Simulation summary

Compound	Symmetry	System	Theory	Remark	Formation energy [eV]
MnPdAs	P31m	neutral Pd-on-As antisite (next to 6 Mn and 3 Pd), 27-atom cell, from the pure elements	PBE	-	0.43
SnGe9	#8	neutral Ge vacancy defect (site 5 of 9), 30-atom cell, Sn-rich	MACE-MPA-0 (machine-learned potential)	-	1.91
MoWTa	#107	neutral Ta vacancy defect, 27-atom cell, from the pure elements	PBEsol	-	5.11
InScN2	#38	neutral In vacancy defect (site 2 of 3), 24-atom cell, from the pure elements	PBE	-	4.14
Sb2STe2	-	neutral S vacancy defect in a sheet, 35-atom cell, from the pure elements	SevenNet-l3i5 (machine-learned potential)	-	0.26
PdPtSe4	#14	neutral Pd vacancy defect, 24-atom cell, from the pure elements	PET-MAD-S 1.6 (machine-learned potential)	-	1.98
In2CTe	#160	neutral In on the Te site, under -1% of biaxial strain in the (0001) plane (on the ordered crystal's own axes), 28-atom cell, from the pure elements	PBE	-	1.26
BN	Cmc21	neutral N vacancy, under -3% of biaxial strain in the (10-10) plane, 32-atom cell, N-rich	PBE	doubtful: it includes the strain energy of another functional's geometry	7.27
cesium tetrabromoaluminate	#62	neutral Br interstitial, 24-atom cell, from the pure elements	PBEsol	-	0.33
Al2AsSb	#160	neutral interstitial H, 28-atom cell, from the pure elements	PBE	doubtful	1.01
Hf3ZrTi2N6	P-1	neutral Ti vacancy, 24-atom cell, from the pure elements	r2SCAN	-	2.48
Cd8Se7Te	P1	neutral Cd vacancy (site 3 of 8), 32-atom cell, from the pure elements	PET-OMat-S (machine-learned potential)	-	2.77
HfZrTi2O8	Cmm2	neutral Ti vacancy (site 1 of 2), 24-atom cell, from the pure elements	MACE-MPA-0 (machine-learned potential)	-	14.36
Hg2MgN2	#164	neutral Hg vacancy defect, 35-atom cell, from the pure elements	r2SCAN	-	0.91
ruthenium dioxide	#136	neutral O interstitial, 24-atom cell, Ru-rich	PBEsol	-	4.61
palladium monotelluride	#84	neutral Pd interstitial, 32-atom cell, Te-rich	r2SCAN	doubtful: it includes the strain energy of another functional's geometry	1.49
HgCdSSe	#25	neutral Se vacancy defect, 32-atom cell, from the pure elements	MACE-MPA-0 (machine-learned potential)	-	1.72
Sn2S3Se	#156	neutral S vacancy defect (site 2 of 6), 36-atom cell, from the pure elements	MACE-MPA-0 (machine-learned potential)	doubtful: it includes the strain energy of another functional's geometry	1.13
TiSSe	-	neutral S-on-Se antisite in a sheet, 36-atom cell, from the pure elements	revPBE	doubtful: it includes the strain energy of another functional's geometry	-0.25
SnHfS2Se2	#156	neutral Sn on the Se site (next to 3 Sn), 24-atom cell, from the pure elements	rSCAN	doubtful: it includes the strain energy of another functional's geometry	1.83
Sb3AsSe3	R3m	neutral Se-on-Sb antisite, 28-atom cell, from the pure elements	LDA	doubtful: it includes the strain energy of another functional's geometry	0.39
MgZn2O3	P21	neutral O vacancy (site 3 of 3), 24-atom cell, from the pure elements	PBEsol	-	3.94
silver(III) oxide	#43	neutral Ag vacancy defect, 30-atom cell, Ag-rich	r2SCAN+D3(BJ)	doubtful: it includes the strain energy of another functional's geometry	4.42
AuPt	#166	neutral Au on the Pt site, 32-atom cell, Au-rich	PBEsol	-	0.09
In3GaSe2S2	P3m1	neutral S-on-Se antisite (site 2 of 2), 32-atom cell, from the pure elements	PBEsol+D3	doubtful: it includes the strain energy of another functional's geometry	-0.25
Mo3WS6Se2	#156	neutral S vacancy defect (site 4 of 6), 36-atom cell, from the pure elements	PBE+D3(BJ)	-	3.34
InBNSb	#160	neutral Sb on the In site, 28-atom cell, from the pure elements	optB88-vdW	doubtful: it includes the strain energy of another functional's geometry	2.28
MoW3Se8	#25	neutral Se vacancy defect (site 2 of 4), 24-atom cell, from the pure elements	PET-MAD-S 1.6 (machine-learned potential)	doubtful: it includes the strain energy of another functional's geometry	3.29
copper disulfide	#205	neutral Cu vacancy defect, 24-atom cell, S-rich	PBE	-	0.57
AlGaSr	#187	neutral Al interstitial, 24-atom cell, from the pure elements	PBEsol	-	0.90
GaScN2	#166	neutral Sc on the Ga site, 28-atom cell, from the pure elements	PBEsol	-	-3.47
LiHS	Ama2	neutral Li interstitial, 48-atom cell, from the pure elements	PBE+rVV10L	doubtful: it includes the strain energy of another functional's geometry	0.95